Calculated properties

DFT (r2SCAN) gives SnFeGe in Ima2 ((001)-layered antiferromagnetic order) a density of states within about 0.4 eV of the Fermi level of 0.260 states/eV per atom and a largest spin moment on one atom of 2.155 μB. DFT (PBE) gives W3AlC2 in P63/mmc a density of states within about 0.4 eV of the Fermi level of 0.671 states/eV per atom, a shear modulus (Hill average) of 100.6 GPa, a Young's modulus (Hill average) of 264.6 GPa, an elastic constant C11 of 372.4 GPa, an elastic constant C12 of 162.9 GPa and an elastic constant C13 of 176.8 GPa.